Calculated properties

LDA gives a neutral Ca vacancy (5-fold site) in Ca₅Ge₃ [I4/mcm] (32-atom cell, Ge-rich) (remark: doubtful: it includes the strain energy of another functional's geometry) a formation energy of 1.45 eV.
r2SCAN+D4+SOC gives Bi₂GaIn₆ [C2/m] a calculated band gap of 0.00 eV.